We ran DFT (r2SCAN) on an O atom (bonded to 1 In, 2 Ga and 1 Zn; 2.77 Å from the defect) at an O vacancy holding one H (charge -1; as H on metal; the missing O was bonded to 1 In, 1 Ga and 1 Zn; nearest metals Zn at 2.0 Å, In at 2.1 Å, Ga at 2.2 Å, Ga at 2.6 Å and Ga at 2.9 Å) in amorphous InGaZnO4 (remark: such values missed their lab check; a learned potential made the glass; it may ionize in a larger cell; metals trap two of the electrons, and in HSE06 such forms are almost never as stable as charge +1) and found that its C_Q(¹⁷O) is -3.06 MHz and its asymmetry ηQ of the quadrupole coupling tensor is 0.29.